Computed values

crystal & symmetry & system & functional & ionization potential [eV] \\
\hline
hexagonal perovskite Ba₃MgO₉Sb₂ & - & (101̄2) facet, outermost layer 2 O, subsurface a half-occupied layer of Ba₄O₂, O, Sb and BaO, from the bulk band edges & r²SCAN & 5.84 \\
hexagonal Br₉Cs₃Nb₂ & P6₃/mmc & (101̄1) facet, outermost layer Br, subsurface Cs, from the bulk band edges & r2SCAN+rVV10 & 4.44 \\
orthorhombic CsNaMoO₄·2H₂O & P2₁2₁2₁ & (001) facet, outermost layer O, subsurface O and H, from the bulk band edges & HSE06 & 8.11 \\
M-GdNbO₄ & - & (110) facet, outermost layer GdO, subsurface O, from the bulk band edges & r²SCAN & 5.59 \\